Task: estimate the LDA result for ZrFe6Si3Ge3 [P3m1] (remark: not the ground state; doubtful: it includes the strain energy of another functional's geometry).
Answer: mixing energy relative to ZrFe₆Ge₆ and ZrFe₆Si₆ in the P6/mmm structure 11.65 meV atom⁻¹